Calculated properties

Compound & Case & Method & Remark & Adsorption energy (negative if bound) [eV] \\
\hline
CH3F adsorbed on α-cristobalite SiO2(101) with 2.4 OSiMe3 and 2.4 OH per nm² & coverage 0.61 per nm², intact & HSE06-D3//r2SCAN+rVV10 & not checked against measurements; one of several forms of this termination & -0.37 \\